Calculated properties

- PH₃/monolayer MoS₂, freestanding, coverage 0.72 per nm², intact: r²SCAN+rVV10 shortest nonbonded P···S distance between adsorbate P and surface S 3.47 Å, largest change in P-H bond length on adsorption 0.002 Å